BaGeP2 (110) surface (I-42d, no. 122), 5.1 Å film | HSE06 | surface energy 0.45 J/m²
ZnSr4Ba (110) surface (P4/mmm, no. 123), 8.5 Å film | PET-OMAD-S (machine-learned potential) | surface energy 0.31 J/m²
Pd2Nb (110) surface (I4/mmm, no. 139), 9.4 Å film | SCAN+rVV10 (remark: doubtful: it includes the strain energy of another functional's geometry) | surface energy 2.12 J/m²
HfAuAl (P-6m2), (11-20) surface, 6.6 Å film | r2SCAN | surface energy 1.85 J/m²
MgBaAsF (100) surface (P4/nmm, no. 129), 10.9 Å film | SevenNet-l3i5+D3(BJ) (machine-learned potential) | surface energy 0.84 J/m²
CrCsSe2 (11-20) surface (R-3m, no. 166), 7.7 Å film | PBEsol | surface energy 0.39 J/m²
ordered Cs0.75Na0.25Te (010) surface (Immm, no. 71), 12.9 Å film | PBEsol | surface energy 0.28 J/m²
Al2SiS (110) surface (I-42d, no. 122), 15.7 Å film | HSE06 | surface energy 0.79 J/m²
Au4Ti (101) surface (I4/m, no. 87), 16.9 Å film | LDA (VWN) (remark: doubtful: it includes the strain energy of another functional's geometry) | surface energy 1.95 J/m²
AgNi2La2 (101) surface (P4/mbm, no. 127), 10.1 Å film | r2SCAN | surface energy 1.08 J/m²
CaAu2In2 (I4/mmm), (100) surface, 6.5 Å film | PBEsol | surface energy 0.80 J/m²
Cu2NiMo (110) surface (P4mm, no. 99), 5.5 Å film | HSE06 (remark: doubtful: it includes the strain energy of another functional's geometry) | surface energy 2.22 J/m²